DFT results

Calculations on the (112̄0) surface of ScPdGa intermetallic (P6̄m2) (10.9 Å film) with GGA-PBEsol yield a WF of 4.38 eV.
Calculations on the (0001) surface of Mg₂RuIn intermetallic (P6₃/mmc) (8.3 Å film) with GGA-PBEsol (remark: doubtful) yield a WF of 3.39 eV.
With GGA-PBEsol, we obtain for the (100) surface of silver tin antimonide AgSn₄Sb₅ (I4/mmm) (8.5 Å film) (remark: doubtful: this method may have relaxed the cell to another structure than the given one) a WF of 4.57 eV.
Calculations on the (0001) surface of Zn₄Al₃ intermetallic (P6₃/m) (6.9 Å film) with HLE17 yield a WF of 4.73 eV.
Calculations on the (0001) surface of Pd3Se2 (R32) (7.8 Å film) with HSE yield a WF of 5.45 eV.
Calculations on the (110) surface of MoMn2Ga (P4/mmm) (8.4 Å film) with GGA-PBEsol (remark: doubtful) yield a WF of 4.77 eV.
With HSE, we obtain for the (100) surface of Mn5Al (Cmmm) (3.9 Å film) (remark: doubtful) a WF of 4.37 eV.
Calculations on a film with its surfaces parallel to the (110) planes of Ta₃Nb₄Rh intermetallic (about 9 Å thick, with Zr for the outermost Nb) with GGA-PBEsol yield a WF of 4.28 eV.
Calculations on the (101̄0) surface of AuCu₃Sn₄ intermetallic (P3̄m1) (10.8 Å film) with r²SCAN yield a WF of 4.47 eV.
With optB88-vdW, we obtain for the (112̄0) surface of BaSrZn₂Sn₂ intermetallic (P3̄m1) (9.2 Å film) a WF of 3.39 eV.
Calculations on the point defect Te_Sb⁰ in a sheet of BiSnSbTe₄ (28-atom cell) with HSE (remark: doubtful: a missing or small moment may come from starting with too little spin, or none) yield a WF of 4.66 eV.
With GGA-PBEsol, we obtain for the (100) surface of TiIn2 (Cmmm) (4.2 Å film) a WF of 3.95 eV.
With r²SCAN, we obtain for the (111) surface of nickel arsenide Ni₂As (Fm3̄m) (9.3 Å film) a WF of 4.86 eV.
With HSEsol, we obtain for the (100) surface of Pd₈Cu₂In intermetallic (C2/m) (13.2 Å film) a WF of 4.87 eV.
With rMS-RPBEl, we obtain for the (010) surface of Ti2TaMo6 (C2/m) (13.2 Å film) a WF of 4.56 eV.
Calculations on the (100) surface of nickel gallium antimonide Ni₅Ga₂Sb (I4/mmm) (3.7 Å film) with HSE yield a WF of 4.49 eV.
With r²SCAN, we obtain for a film with its surfaces parallel to the (100) planes of Au₂InSn intermetallic (about 8 Å thick ({11-20} on the underlying hexagonal axes), with Ag for the outermost In) a WF of 4.48 eV.
Calculations on the (11-20) surface of V2CS (R-3m) (9.1 Å film) with HSE yield a WF of 4.21 eV.
Calculations on the (110) surface of TiMnIrZn (F-43m) (6.3 Å film) with r²SCAN (remark: doubtful) yield a WF of 4.57 eV.
With GGA-PBEsol, we obtain for the (100) surface of BaCoAuP (P4/nmm) (5.7 Å film) a WF of 3.48 eV.
Calculations on the (101̄0) surface of MgCu₅ intermetallic (R32) (7.8 Å film) with r²SCAN yield a WF of 4.06 eV.
Calculations on the (110) surface of YAgCu intermetallic (I4mm) (12.5 Å film) with GGA-PBEsol yield a WF of 3.55 eV.
Calculations on the (100) surface of La3PdGe3 (Imm2) (10.6 Å film) with BEEF-vdW yield a WF of 3.21 eV.
Calculations on the (101̄0) surface of Mg₃RuPd₂Sn₃ intermetallic (P6̄2m) (13.1 Å film) with GGA-PBEsol yield a WF of 4.34 eV.
Calculations on the (110) surface of WIr₃Co₂ intermetallic (C2/m) (7.6 Å film) with GGA-PBEsol yield a WF of 4.92 eV.
Calculations on the (010) surface of CrRu₂ intermetallic (Pnma) (4.0 Å film) with r²SCAN (remark: doubtful) yield a WF of 4.64 eV.
With r²SCAN, we obtain for the (010) surface of BaPt₂InSn intermetallic (P2₁/m) (9.3 Å film) a WF of 3.56 eV.
Calculations on the (110) surface of PtPdCu₂ intermetallic (Fm3̄m) (8.4 Å film) with r2SCAN+SOC yield a WF of 5.18 eV.
Calculations on the (100) surface of SrPt₂GaAl intermetallic (I4̄m2) (8.4 Å film) with HSE yield a WF of 3.54 eV.
Calculations on the (101) surface of Mg₄GaSn₅ intermetallic (P4/mmm) (9.9 Å film) with WC yield a WF of 3.52 eV.
With r²SCAN, we obtain for the (100) surface of yttrium cobalt ruthenium germanide YCoRuGe₂ (I4̄m2) (8.1 Å film) a WF of 4.44 eV.
Calculations on the (110) surface of Ti₃Fe₂Ga intermetallic (P4/mmm) (4.1 Å film) with r²SCAN yield a WF of 4.22 eV.